First-principles data

Te2O5 in P21, no. 4, (0 0 1)-oriented surface
functional: r2SCAN
ionisation energy: 7.42 eV

CsLuHgTe3 in Cmcm, no. 63, (0 1 0)-oriented surface
functional: r2SCAN+rVV10
ionisation energy: 2.73 eV

CaAg2S2 in P-3m1, (10-11) surface
functional: r2SCAN
ionisation energy: 4.95 eV

BiMg2O2(PO4) in Cmcm, no. 63, (1 3 0)-oriented surface
functional: r2SCAN+rVV10
ionisation energy: 5.45 eV

MgHgZn2S4 in I-42m, (102) surface
functional: r2SCAN
ionisation energy: 6.32 eV

AgCdAlTe3 in Cm, (010) surface
functional: r2SCAN+rVV10
ionisation energy: 5.43 eV

Cs2AgNbS4 in Fddd, no. 70, (0 0 1)-oriented surface
functional: r2SCAN+rVV10
ionisation energy: 4.73 eV

SrAs2O6 in P-31m, no. 162, (10-11)-oriented surface
functional: r2SCAN
ionisation energy: 7.16 eV

ordered CdTe0.5S0.5 in Pna21, no. 33, (1 1 0)-oriented surface
functional: r2SCAN+rVV10
ionisation energy: 5.89 eV

Bi2Ti4O11 in C2/m, (110) surface
functional: r2SCAN
ionisation energy: 6.38 eV

GaSiO3 in I41/a, no. 88, (1 1 0)-oriented surface
functional: r2SCAN
ionisation energy: 5.67 eV

LuAl3C3 in P63/mmc, no. 194, (10-10)-oriented surface
functional: r2SCAN+rVV10
ionisation energy: 3.97 eV

Ba2SiS4 in P21/m, no. 11, (1 0 -1)-oriented surface
functional: r2SCAN
ionisation energy: 4.51 eV

Sc3MoN4 in I-43m, no. 217, (1 0 0)-oriented surface
functional: r2SCAN+rVV10
ionisation energy: 2.93 eV

NaHSO4·H2O in Cc, no. 9, (0 1 0)-oriented surface
functional: r2SCAN+rVV10
ionisation energy: 7.41 eV

triclinic CuWO4 in P-1, (001) surface
functional: r2SCAN
ionisation energy: 6.93 eV

RbHgAs in P63/mmc, no. 194, (11-24)-oriented surface
functional: r2SCAN+rVV10
ionisation energy: 3.66 eV

Bi2W3O10(TeO3)2 in C2/c, no. 15, (1 0 -1)-oriented surface
functional: r2SCAN
ionisation energy: 6.91 eV

CsCuO in I4/mmm, no. 139, (1 1 0)-oriented surface
functional: r2SCAN
ionisation energy: 2.20 eV

LaMoO5 in P21/c, no. 14, (0 1 0)-oriented surface
functional: r2SCAN
ionisation energy: 7.12 eV

Na2ZrO3 in C2/c, (13-3) surface
functional: r2SCAN
ionisation energy: 5.13 eV

Te2SeO7 in Pmn21, no. 31, (0 1 0)-oriented surface
functional: r2SCAN+rVV10
ionisation energy: 8.39 eV

ordered Sc0.5In0.5N in Pna21, no. 33, (1 0 0)-oriented surface
functional: r2SCAN
ionisation energy: 4.46 eV

CaTi(BO3)2 in R-3, (01-12) surface
functional: r2SCAN
ionisation energy: 7.66 eV

ilmenite-type MgGeO3 in R-3, (0001) surface
functional: r2SCAN
ionisation energy: 5.84 eV

K3BiO4 in P-1, (01-1) surface
functional: r2SCAN
ionisation energy: 4.13 eV

Zn2TiON2 in Cmc21, no. 36, (1 0 0)-oriented surface
functional: r2SCAN+rVV10
ionisation energy: 5.76 eV

K2PdC2 in P-3m1, (10-10) surface
functional: r2SCAN
ionisation energy: 2.28 eV

inverse spinel NiFe2O4 in Imma, (110) surface
functional: r2SCAN
ionisation energy: 4.96 eV

CuInSiS4 in I-4, (100) surface
functional: r2SCAN
ionisation energy: 6.08 eV

Sr5P8 in C2/m, no. 12, (1 3 1)-oriented surface
functional: r2SCAN
ionisation energy: 3.92 eV

Au2InAlO4 in P-3m1, (10-10) surface
functional: r2SCAN
ionisation energy: 5.01 eV